First-principles data

## orthorhombic Cu$_2$GeSe$_3$ (Imm2), lattice parameters set to Cu$_2$GeS$_3$ values
WC results
electronic density of states near the Fermi level (within about 0.2 eV): 0.094 states/eV per atom

## zinc-blende GaSb (F-43m), +3.6% shear strain between [001] and [110]
rev-vdW-DF2 results
energy relative to the unstrained structure: 4.152 meV per atom
τ: 1.287 GPa

## rhombohedral BaPdZn$_2$ (R$\bar{3}$m)
MACE-MPA-0 (machine-learned potential) results
atomic volume: 25 Å³ per atom

## TiMo2B4 (Immm)
HSE06 results
calculated E$_{gap}$: 0.0 eV